Simulation summary

According to DFT-r2SCAN, CaLaRh2Al4 (space group Amm2, No. 38) has a main component V_zz of the EFG tensor at Ca of -3.82 ×10²¹ V/m², a quadrupole asymmetry parameter for calcium of 0.78, a size of the Ca NMR quadrupolar coupling C_Q of 3.77 MHz, a highest zero-field quadrupole resonance frequency of the Ca nuclei of 0.755 MHz, a main component V_zz of the EFG tensor at La of 6.37 ×10²¹ V/m² and a quadrupole asymmetry parameter for lanthanum of 0.32.

According to r2SCAN+rVV10, ZrSn2Se4 (space group Pbam, No. 55) has an electron effective mass of 0.68 m0.

At the DFT-r2SCAN level, Sr2BiRuO6 (space group C2/m, No. 12) shows a computed minimum vertical gap between the valence and conduction bands of 0.74 eV and a computed energy gap including spin-orbit interaction of 0.57 eV.

According to r2SCAN+rVV10, Ag3NbTe2S2 (space group Cmm2, No. 35) has a main component V_zz of the EFG tensor at Nb of 2.83 ×10²¹ V/m², a quadrupole asymmetry parameter for niobium of 0.55, a size of the Nb NMR quadrupolar coupling C_Q of 21.9 MHz, a highest zero-field quadrupole resonance frequency of the Nb nuclei of 3.55 MHz, a main component V_zz of the EFG tensor at Te of 1.72 ×10²¹ V/m² and a quadrupole asymmetry parameter for tellurium of 0.66.

According to r2SCAN+U, SrNi2TeO6 (space group R3, No. 146) has a m_n* parallel to the (001) plane of 0.45 m0 and a c-axis electron effective mass of 0.50 m0.

At the DFT-HSE06 level, La2AgAuGe2 (space group P-6m2, No. 187) shows a computed bandgap energy of 0.0 eV.

At the r2SCAN+rVV10 level, TlIO2Cl2 (space group Cmcm, No. 63) shows a shortest I–O distance of 1.80 Å, a shortest I–Cl distance of 2.55 Å and a shortest Tl–O distance of 2.69 Å.

According to DFT-r2SCAN, La2Ni3GaSn4 (space group P-4m2, No. 115) has an E_form of -0.6 eV/atom.

According to r2SCAN+rVV10 shifted to the HSE06 gap, C11H14O2S (space group P2_1, No. 4) has a refractive index at 589 nm for light polarized at 42° to a of 1.65, a RI at 589 nm (along b) of 1.78 and a refractive index at 589 nm at 41° to the c axis of 1.83.

At the DFT-r2SCAN level, Ba3Ag2Ga4 (space group C2/m, No. 12) shows an unscreened intraband plasma energy of 3.01 eV, a lowest unscreened intraband plasma energy over electric-field directions of 1.39 eV, an energy of the lowest-lying plasmon of 9.51 eV, a −ε_1/ε_2 at 633 nm of 0.56, a solar absorptance of an opaque sample of 44 % and a visible light transmission (VLT) through a 10 nm film of 49 %.

At the DFT-r2SCAN level, Ti2IrPt (space group Cmmm) shows a shortest Ti–Ir distance of 2.74 Å and a shortest Ti–Pt distance of 2.74 Å.

At the r2SCAN+rVV10 level, Mg2BeCl6 (space group C2/c, No. 15) shows a Bader volume averaged over Mg sites of 6.1 Å3, a Bader volume averaged over Be sites of 1.8 Å3 and a Bader volume averaged over Cl sites of 34.1 Å3.

At the DFT-r2SCAN level, TaCo (space group Pnma) shows a colour parameter L* of 80, an a* value of 0.00, a b* (CIELAB color) of 2 and a colour coordinate C* (CIELAB) of 2.

At the DFT-r2SCAN level, iron diboride (space group P6_3/mmc, No. 194) shows a plasma energy of 2.51 eV, an rms band velocity at the Fermi level of 2.62 ×10⁵ m/s, a product of resistivity and mean free path of 22.1 ×10⁻¹⁶ Ω m², a lowest Drude plasma frequency of 1.98 eV, a largest principal plasma frequency of 3.32 eV and a product of resistivity and electron mean free path along the most favourable axis of 13.8 ×10⁻¹⁶ Ω m².

According to DFT-r2SCAN, Ag5Au3 (space group I-4m2) has a (ρλ)_max (worst transport axis) of 11.2 ×10⁻¹⁶ Ω m².

At the DFT-r2SCAN level, Ti7TaN8 (space group Fm-3m) shows an electronic density of states N(E_F) with SO coupling of 0.39 per eV per atom and a cohesive energy per atom with spin-orbit coupling (SOC) of 6.74 eV/atom.

According to DFT-r2SCAN, cupromolybdite (Cu3Mo2O9) has an E_form of -1.5 eV/atom.

According to DFT-r2SCAN, BaZnSi2 (space group Pnma) has a plasma energy of 1.56 eV, an rms band velocity at the Fermi level of 3.86 ×10⁵ m/s, a product of resistivity and mean free path of 83.8 ×10⁻¹⁶ Ω m², a lowest Drude plasma frequency of 1.21 eV, a largest principal plasma frequency of 2.09 eV and a product of resistivity and electron mean free path along the most favourable axis of 50.4 ×10⁻¹⁶ Ω m².

According to r2SCAN+rVV10 shifted to the HSE06 gap, Hg2BrF3 (space group C2/m, No. 12) has a RI at 589 nm (along b) of 1.93, a refractive index at 589 nm nearly normal to the ab plane of 2.08 and a refractive index at 589 nm for light polarized at 9° to a of 2.17.

At the DFT-r2SCAN level, Y2Ni16Zn (space group R3m, No. 160) shows a main component V_zz of the EFG tensor at Zn of 1.74 ×10²¹ V/m², a quadrupole asymmetry parameter for zinc of 0.00, a size of the Zn NMR quadrupolar coupling C_Q of 5.15 MHz and a highest zero-field quadrupole resonance frequency of the Zn nuclei of 1.54 MHz.

At the DFT-r2SCAN level, Y3Mg2Pd3In (space group Amm2, No. 38) shows an elastic stiffness constant C44 of 29.3 GPa, an elastic stiffness constant C55 of 32.3 GPa and an elastic stiffness constant C66 of 35.3 GPa.

At the DFT-r2SCAN level, Pd6AlSn2 (space group P-62m, No. 189) shows an unscreened intraband plasma energy of 5.44 eV, a lowest unscreened intraband plasma energy over electric-field directions of 5.36 eV, an energy of the lowest-lying plasmon of 17.53 eV, a solar absorptance of an opaque sample of 41 %, a visible light transmission (VLT) through a 10 nm film of 21 % and a width of the photon-energy range with hyperbolic dispersion of 0.00 eV.

According to DFT-r2SCAN, Zr2GeSiSe2 (space group P-4m2, No. 115) has an imaginary part of the interband dielectric function at 3 eV of 14 and an imaginary part of the interband dielectric function at 5 eV of 14.

At the DFT-r2SCAN level, Hf4C2SbP (space group P-6m2, No. 187) shows a main component V_zz of the EFG tensor at C of 0.17 ×10²¹ V/m², a quadrupole asymmetry parameter for carbon of 0.00, a main component V_zz of the EFG tensor at Sb of -19.6 ×10²¹ V/m², a quadrupole asymmetry parameter for antimony of 0.00, a size of the Sb NMR quadrupolar coupling C_Q of 258 MHz and a highest zero-field quadrupole resonance frequency of the Sb nuclei of 77.4 MHz.